| Formula | Space group | System | Theory | N↑ − N↓ summed over all Mn atoms [electrons] | N↑ − N↓ summed over all O atoms [electrons] | N↑ − N↓ summed over all Ti atoms [electrons] |
|---|---|---|---|---|---|---|
| rutile titanium(IV) oxide | P42/mnm | Mn_Ti center, charge -2, spin 5/2, about D2h symmetry | r2SCAN on HSE06 geometries | 4.36 | 0.21 | 0.42 |